Ba3CaAm2O9 (P-3m1) was studied in r2SCAN shifted to the HSE06 gap, where its optical absorption edge at 10 μm⁻¹ (direct transitions only) equals 3.50 eV.
LaCu6 (P21/c) was studied in r²SCAN, where its Ranganathan–Ostoja-Starzewski anisotropy index equals 0.56.